rhombohedral CdBe6S7 (space group R3m) was studied in SevenNet-0 (machine-learned potential), where its mean atomic volume equals 15.8 A^3/atom.

Within PET-OMat-S (machine-learned potential), rhombohedral Ca2Rh3Cd (space group R-3m) is found to have a mean atomic volume of 19.5 A^3/atom.

Within DFT-PBEsol, orthorhombic WInO4 (space group Cmmm) (ε_biax = +3% in the (001) plane, all other strains zero) is found to have a density of states N(E) averaged over approximately E_F ± 0.2 eV of 0.217 states/eV per atom, an E_strained − E_unstrained of 26.97 meV per atom and a mean in-plane stress σ_∥ (positive = tensile) of 10.97 GPa.

Within DFT-PBEsol, trigonal Ti3VC2Si2 (space group P3m1) is found to have a wavenumber of the lowest-lying optical phonon at the Brillouin zone centre (negative if imaginary) of 124.6 cm-1, a basal-plane ρ_e-ph at room temperature of 23.93 μΩ·cm, a phonon resistivity ρ_ph parallel to c at room temperature of 34.49 μΩ·cm and an electron mean free path (EMFP) at room temperature of 5.448 nm.